Heusler Ru2FeSi by DFT (r2SCAN) => ΔE for the lowest-energy site swap of two unlike atoms 0.77 eV
BaY2S4 (space group #62) by r2SCAN+rVV10 => ΔE for the lowest-energy site swap of two unlike atoms 2.20 eV
LaInO (space group P4/nmm) by DFT (r2SCAN) => ΔE for the lowest-energy site swap of two unlike atoms 3.00 eV
ZrNiAl (space group P-62m) by DFT (r2SCAN) => ΔE for the lowest-energy site swap of two unlike atoms 1.41 eV
Hf3Ir4Al8 (space group #225) by DFT (r2SCAN) => ΔE for the lowest-energy site swap of two unlike atoms 1.83 eV
Ag2CdSiSe4 (space group Pmn21) by hybrid DFT (HSE06) => ΔE for the lowest-energy site swap of two unlike atoms 0.19 eV
MnCo2Ga8 (space group #65) by DFT (r2SCAN) => ΔE for the lowest-energy site swap of two unlike atoms 0.55 eV
Sc2SnN (space group #194) by DFT (r2SCAN) => ΔE for the lowest-energy site swap of two unlike atoms 5.04 eV
Co21Ga2B6 (space group #225) by DFT (r2SCAN) => ΔE for the lowest-energy site swap of two unlike atoms 0.02 eV
Fe3Pd13 (space group #229), elements: metals by DFT (r2SCAN) => ΔE for the lowest-energy site swap of two unlike atoms 0.03 eV
LaNbN2 (space group P63/mmc), elements: metals by DFT (r2SCAN) => ΔE for the lowest-energy site swap of two unlike atoms 3.80 eV
Fe2Co3Ge (space group P-3m1), elements: metals by DFT (r2SCAN) => ΔE for the lowest-energy site swap of two unlike atoms 0.34 eV
FeGa4 (space group #229) by DFT (r2SCAN) => ΔE for the lowest-energy site swap of two unlike atoms 2.91 eV
CuGa2AsTe2 (space group I-4m2) by DFT (r2SCAN) => ΔE for the lowest-energy site swap of two unlike atoms 0.65 eV
ErCd3 (space group #63) by DFT (r2SCAN) => ΔE for the lowest-energy site swap of two unlike atoms 1.65 eV
Ba3ZnAl4 (space group #59) by DFT (r2SCAN) => ΔE for the lowest-energy site swap of two unlike atoms 0.35 eV
Hf3Ti2Ge3 (space group P63/mcm) by DFT (r2SCAN) => ΔE for the lowest-energy site swap of two unlike atoms 0.51 eV
zinc-blende GaAs (space group F-43m) by DFT (r2SCAN) => ΔE for the lowest-energy site swap of two unlike atoms 2.64 eV
Ag3Hg2In3Te8 (space group P-4) by DFT (r2SCAN) => ΔE for the lowest-energy site swap of two unlike atoms 0.14 eV
NaAs (space group #19) by DFT (r2SCAN) (remark: another defect is cheaper) => ΔE for the lowest-energy site swap of two unlike atoms 2.28 eV